Computed values

α-cristobalite SiO2(101) with 4.9 single silanols per nm², band of the C-O stretch of O bonded to C and Hf (mixed with the rock of CH3 bonded to C; the higher in wavenumber of 2 such; one mode per cell) at the reacting site after the step O-HfCl3* + iPrOH → O-HfCl2(OiPr)* + HCl (earlier: HfCl4 binds at O-H and loses Cl as HCl), 1.6 nm² cell by r2SCAN+rVV10 (remark: such values missed their lab check in r2SCAN+rVV10; the product may have lower forms) → harmonic vibrational wavenumber ν̃ 1158 cm-1